First-principles data

amorphous Ga-Zn oxide (Ga:Zn = 1:1), Zn atom (neighbours O at 1.93, 1.94, 1.96 and 2.28 Å; nearest metal Zn at 2.84 Å; 2.06 Å from the defect) at an O vacancy (charge +1; the missing O was bonded to 1 Ga and 3 Zn; nearest metals Zn at 1.9 Å, Zn at 2.0 Å, Zn at 2.1 Å, Ga at 2.1 Å and Ga at 3.2 Å) / r2SCAN (remark: not checked against measurements; a learned potential made the glass; the isotropic part lacks core polarization; this form is never the stable one in HSE06) / isotropic ⁶⁷Zn hyperfine coupling constant 64.5 MHz / smallest-magnitude principal component of the zinc-67 hyperfine interaction 60.2 MHz / intermediate-magnitude principal component of the zinc-67 hyperfine interaction 61.6 MHz / ⁶⁷Zn HFC tensor principal value of greatest magnitude 71.9 MHz
NH3 on O-precovered Mo(110) (8.0 O/nm²), supercell area of 1.12 nm² / RPBE//rev-vdW-DF2 (remark: the same calculation in rev-vdW-DF2 missed its lab check on clean surfaces) / E_ads (negative if bound) -0.60 eV / coverage-induced change in adsorption energy from the clean surface (positive if weaker) 0.06 eV
Ni at the Σ11 (113)[1-10] symmetric tilt grain boundary of fcc Cu, optimal segregation site, A = 0.85 nm² per solute atom / r2SCAN / closest Ni-Cu separation at the solute atom 2.49 Å / Bader charge on the Ni solute atom -0.08 e / V_Voronoi of the Ni solute 11.2 Å^3
aqueous [TiF2(H2O)4]⁺, octahedral, doublet / ωB97M-V/SMD//B3LYP-D4 with 12 explicit outer waters / total IAO charge on the outer water molecules 0.46 e
near-interfacial oxygen vacancy in the Al2O3/Ge(001) system, 3.4 Å into the amorphous Al2O3 from interface 2, the lower (001) face of Ge against Al2O3, at a site bonded to 3 Al, Fermi level at the VBM of Ge, against O2 molecules / HISS (remark: one site in one model; includes a wider rearrangement of the stack; not converged with the cell's size; not checked against measurements) / defect formation energy in charge state +1 5.77 eV
isolated neutral Tc–Pb atom pair, lowest state found, V(r)/(Z_1Z_2e²/4πε_0r) / scalar-relativistic r2SCAN (remark: not checked against measurements) / screening function at an interatomic distance of 0.4 Å 0.0629 / screening function at an interatomic distance of 0.45 Å 0.0494 / screening function at an interatomic distance of 0.5 Å 0.0394 / screening function at an interatomic distance of 0.6 Å 0.0262 / screening function at an interatomic distance of 0.7 Å 0.0178 / screening function at an interatomic distance of 0.8 Å 0.0120
initially bare wurtzite ZnO(10-10) with 3.0 O per 100 Å² each replaced by 2 Br, 1.34 nm² supercell / rev-vdW-DF2//r2SCAN+rVV10 (remark: a rebuilt layer, which a real surface needn't reach) / shift of the vacuum level from the unmodified surface, relative to the potential deep in the slab 0.49 eV
Ge on In's site with added H near the interface of amorphous HfO2 on amorphous In3GaZn2O8, 3.3 Å into the amorphous In3GaZn2O8 from interface 1 / HISS (remark: one site in one model; the glass itself may hold the carrier; its depth differs with its charge; the same calculation in HSE06 missed its lab check) / E(+2/0) − EV, with EV of amorphous In3GaZn2O8 2.94 eV
stack of two oppositely oriented SnSe2 monolayers halfway between the AbC AcB and AbC BaC arrangements, under 8 GPa of vertical compressive stress, atomic planes lettered upward, capitals mark anions / r2SCAN+rVV10 (remark: not checked against measurements) / enthalpy difference ΔH with respect to the AbC AcB stacking order 97.56 meV per unit cell / interlayer distance between facing atomic planes 2.513 Å
non-crystalline In–Ga–Zn oxide with [In]:[Ga]:[Zn] = 2:1:1, O atom (bonded to 3 In and 1 Zn at 1.96 to 2.27 Å), pristine structure from quench run 7 / r2SCAN (remark: such values missed their lab check; a learned potential made the glass) / ¹⁷O QCC (C_Q) 2.11 MHz / electric field gradient asymmetry parameter 0.50
dissociation of adsorbed CCN into C2* and N* on Si-terminated NbSi2(10-12) / harmonic transition-state theory on rev-vdW-DF2 (remark: this method missed its lab check on barriers; the surface itself rearranges) / log10 of the forward rate constant in s⁻¹ at 200 °C 1.6 / log10 of the forward rate constant in s⁻¹ at 300 °C 3.7 / log10 of the forward rate constant in s⁻¹ at 400 °C 5.1 / log₁₀(k_−1/s⁻¹), reverse step, per site with θ = 1 for each reacting adsorbate, T = 300 °C 1.8
a-Ta2O5 with an OH site density of 4.7 sites/nm², reaction O-H* + MoF6 → O-MoF5* + HF, surface cell area 1.27 nm² / optB88-vdW//r2SCAN+rVV10 (remark: r2SCAN+rVV10 missed its lab check on barriers; a lower path may exist; a proton moves first, over the path's highest saddle; one patch of a glass that a learned potential made; the slab has a lower form) / transition-state energy of a proton's move on adsorption (relative to the separated reactants) -0.72 eV
gaseous RuClBr, name: bromochlororuthenium / PBE0-D3(BJ)//ωB97X-D3(BJ) (remark: not checked against measurements) / vertical IP 9.70 eV / ionization energy (adiabatic) 9.44 eV / VEA 2.48 eV / adiabatic electron affinity (AEA) 2.54 eV / anion vertical detachment energy 2.61 eV
the Σ83 (735)[11-2] symmetric tilt grain boundary in rock-salt TaC / RPBE (remark: not checked against measurements) / γGB 2.252 J m⁻²
bixbyite In2O3 in Ia-3, Sr on In's site, S6-symmetric In site, charge -1, no free-carrier scattering, 1e20 defects/cm³ / r2SCAN + T-matrix and Boltzmann transport (remark: this method missed its lab check on dopants that give free carriers; the defect's scattering is probably a little low) / suppression of the phonon thermal conductivity at room temperature 9.7 % / increase in thermal resistivity at room temperature 8.0 m K/kW
the reaction CH3CH2CH2* → CH3CHCH2* + H* on Si-terminated tetragonal MoSi2(112) / harmonic transition-state theory on rev-vdW-DF2 (remark: this method missed its lab check on barriers; the barrier may be too low, as DFT didn't follow the whole path) / log10 of the forward rate constant in s⁻¹ at 200 °C -3.4 / log10 of the forward rate constant in s⁻¹ at 300 °C -0.4 / log10 of the forward rate constant in s⁻¹ at 400 °C 1.7 / log₁₀(k_−1/s⁻¹), reverse step, per site with θ = 1 for each reacting adsorbate, T = 300 °C 1.5
otherwise H-covered 4H-SiC(0001) with bilayer steps, reaction CH3Cl(g) → CH3* + Cl* (dissociative adsorption; CH3 goes to the C atom and Cl to the Si atom) at an atom of a step's edge and a top atom bonded to it (bare C and bare Si), 2.62 nm² cell / rev-vdW-DF2//r2SCAN+rVV10 (remark: r2SCAN+rVV10 missed its lab check on barriers) / forward reaction barrier from the adsorbed state 0.73 eV / transition-state energy relative to the separated reactants -0.02 eV / reverse activation barrier Ea(rev) 3.52 eV
12.5 cat.% Gd + 6.25 cat.% Si co-doped tetragonal HfO2 (P42/nmc) with compensating O vacancies on 3.12% of O sites, zero pressure, one Hf26Gd4Si2O62 SQS / r2SCAN+rVV10 (remark: not checked against measurements; the tetragonal cell is distorted, and is tetragonal only on average) / smallest pseudocubic lattice constant 5.107 Å / intermediate-length cell edge in the pseudocubic setting 5.108 Å / largest pseudocubic lattice parameter 5.148 Å
the gas-phase reaction GeH3(NEt2) → GeH3(NHEt) + C2H4 / CCSD(T)//PBE0-D3(BJ) (remark: not checked against measurements) / ΔH‡_298K for a single step 266.5 kJ mol⁻¹
the gas-phase abstraction Zn(CH3)2 + CH3 → Zn(CH2)(CH3) + CH4 / ωB97X-D3(BJ) / activation entropy at 298 K and 1 bar relative to the separated reactants on the doublet surface -115.6 J/(mol K) / zero-point energy of the doublet transition state relative to the separated reactants -1.3 kJ mol⁻¹
GaN, substitutional Sb on the Ga site, charge +1, spin 1/2, about C3v symmetry, nucleus: Ga with 4 N at 1.92 to 1.97 Å, 3.88 Å from the atom with the most spin, mean of 6 alike / PBEsol on HSE06 geometries / CQ(⁶⁹Ga) 12.8 MHz / Voronoi atomic spin population ρ 0.003 electrons
gaseous Al(dmamp)3, dmamp: 1-dimethylamino-2-methyl-2-propoxo / PBE0-D3(BJ) / μ 1.01 D / HOMO eigenvalue -5.78 eV / theoretical HOMO–LUMO gap 5.54 eV / zero point energy 1584.8 kJ mol⁻¹ / S°(298 K) 785 J/(mol K) / harmonic wavenumber of the most intense infrared absorption 1191 1/cm
gas-phase dissociative electron attachment e⁻ + GaH2(SiMe3) → GaH2⁻ + SiMe3 / PBE0-D3(BJ)//ωB97X-D3(BJ) (remark: not checked against measurements) / 0 K thermochemical limit for the reaction 1.74 eV
clean α-Al2O3(0001), surface Al atom (bonded to 3 O, and to N of the adsorbate; 0.4 Å above the adsorbate-free surface's top heavy atom) beside intact adsorbed SiH3(NiPr2), 0.73 nm⁻² coverage / r2SCAN ΔSCF on r2SCAN+rVV10 geometries (remark: its lab check passed, but had no case like this; its calibration, in a metal, may not carry over; at best metastable, as a reacted form is lower) / binding energy Eb of the aluminum 2p3/2 level with respect to the vacuum level of the surface without adsorbates (calibrated to one measured line) 78.25 eV